First-principles data

Calculations on ScLiO2 in R-3m, #166 with PET-OMat-S (machine-learned potential) yield a mean atomic volume of 13 A^3/atom.